Computed values

[LDA] ordered GeS0.5Se1.5 (P-1, no. 2) (remark: doubtful: it includes the strain energy of another functional's geometry): E_f = -0.17 eV atom⁻¹
[rMS-RPBEl] ordered NbTaSi0.25Ge0.75 (Amm2, no. 38) (remark: doubtful: it includes the strain energy of another functional's geometry): E_f = -0.38 eV atom⁻¹
[HSE06] MgPb3O4 (P-43m, no. 215): E_f = -1.14 eV atom⁻¹
[optB88-vdW] TiHfTaSe6 (P3m1, no. 156) (remark: doubtful: it includes the strain energy of another functional's geometry): E_f = -1.12 eV atom⁻¹
[mBEEF] LuAu4 (I4/mmm, no. 139): E_f = -0.58 eV atom⁻¹
[r2SCAN] Sc2S3 (R-3c): E_f = -2.17 eV atom⁻¹; vs experimental value: Sc2S3 (Fddd): formation enthalpy -1171.5 kJ/mol, or -2.4284 eV/atom (298 K)
[r2SCAN] Pb2NbO4 (I4/mmm, no. 139): E_f = -1.83 eV atom⁻¹
[LDA] Ca3Li2Zn2P4 (P-3m1, no. 164) (remark: doubtful: it includes the strain energy of another functional's geometry): E_f = -0.91 eV atom⁻¹
[PET-OMat-S (machine-learned potential)] Sc2SbTe (R3m, no. 160): E_f = -1.01 eV atom⁻¹
[SCAN] ZrAg2In (P4mm, no. 99): E_f = -0.16 eV atom⁻¹
[RPA@PBEsol] Nb2CrMn (Fm-3m, no. 225) (remark: doubtful: it includes the strain energy of another functional's geometry): E_f = -0.07 eV atom⁻¹
[r2SCAN] La3YO8 (Cm, no. 8): E_f = -3.15 eV atom⁻¹
[SevenNet-l3i5 (machine-learned potential)] MgAg2SnS4 (I-42m): E_f = -0.54 eV atom⁻¹
[MACE-MPA-0 (machine-learned potential)] GdSnO (P4/nmm, no. 129): E_f = -2.27 eV atom⁻¹
[rev-vdW-DF2] ordered TiMoGe0.5Si0.5 (P4mm, no. 99) (remark: doubtful: it includes the strain energy of another functional's geometry): E_f = -0.41 eV atom⁻¹
[HSE06] Y2ZnPd3 (R-3m, no. 166): E_f = -0.89 eV atom⁻¹
[r2SCAN] ordered TiGe0.5Si1.5 (C2, no. 5): E_f = -0.48 eV atom⁻¹
[BLYP] ordered PbSnSe0.5S0.5Te (Pm, no. 6): E_f = -0.43 eV atom⁻¹
[PET-MAD-S 1.6 (machine-learned potential)] Sc4Zn3Si (R-3m, no. 166): E_f = -0.53 eV atom⁻¹
[MACE-MPA-0 (machine-learned potential)] Ti3Mn (Immm, no. 71): E_f = -0.17 eV atom⁻¹
[MACE-MPA-0+D3(BJ) (machine-learned potential)] MgS2 (Pa-3): E_f = -1.09 eV atom⁻¹
[r2SCAN] Ba2ScO4 (I4/mmm): E_f = -3.00 eV atom⁻¹
[LDA] ScAu2NiB (P4/mmm) (remark: doubtful: it includes the strain energy of another functional's geometry): E_f = -0.18 eV atom⁻¹
[AM05] HfTi2Re (Immm) (remark: doubtful: it includes the strain energy of another functional's geometry): E_f = -0.23 eV atom⁻¹